Computed values

r²SCAN+rVV10 on r²SCAN geometries predicts that (2̄01) cleavage of Ga₂O₃ (gallium oxide) in C2/m, No. 12 (isostructural with β-Ga2O3, a > c > b, 104° between a and c, split at a 1.07 Å gap between atomic planes, exposing gallium on each side) (remark: not checked against measurements) has an unrelaxed cleavage energy (total for both faces) of 5.47 J m-2 and an ideal cleavage strength (rigid separation, estimated at the opening where the r2SCAN stress peaks) of 37.1 GPa.